Calculated properties

compound  symmetry  theory  result
ScTi63  Fmm2  r²SCAN  ρ 4.57 g/cm^3; energy relative to competing phases 27 meV per atom; cohesive energy of the solid 4.65 eV atom⁻¹; total density of states (TDOS) at E_F 0.81 per eV per atom
PtMo7Se16  P1  r2SCAN+rVV10  B_0 46 GPa